First-principles data

| crystal | space group | method | remark | excess enthalpy over a mechanical mixture of R-3m GeI2 and R-3m SnI2 [meV per atom] |
|---|---|---|---|---|
| SnGeI4 | P2/m, monoclinic | DFT-LDA | doubtful: it includes the strain energy of another functional's geometry | 7.158 |